Computed values

* Cu$_{2}$InGaO$_{4}$ in P$\bar{3}$m1, +2.4% (0001) biaxial strain: MACE-MPA-0+D3(BJ) (machine-learned potential) lowest optical phonon at the zone centre (negative if imaginary) 38.87 cm⁻¹
* NaYO$_{2}$ in I4$_{1}$/amd: MACE-MPA-0 (machine-learned potential) lowest optical phonon at the zone centre (negative if imaginary) 85.18 cm⁻¹